Simulation summary

Q: What does r2SCAN give for LaPtAuSn2 in P4/nmm?
A: The mean atomic volume is 23.4 A^3/atom.

Q: What does r2SCAN give for Ca2LaAu in Pnma?
A: The mean atomic volume is 33.3 A^3/atom.